DFT results

| compound | space group | system | method | theoretical bandgap [eV] | measured |
|---|---|---|---|---|---|
| AlNb2Ir2Te7 | Pmn2_1, #31 | no spin | r2SCAN+rVV10 | 0.00 | - |
| P2O5 | C2 | - | B3LYP | 7.47 | P2O5 (amorphous): optical gap = 8.6 eV (UV absorption edge) |
| La2Mg2Te5 | P-4m2 | - | r2SCAN+rVV10 | 0.46 | - |
| Se | R-3, #148 | - | r2SCAN+rVV10 | 1.42 | band gap = 1.9 eV (rhombohedral (Se6 rings)) |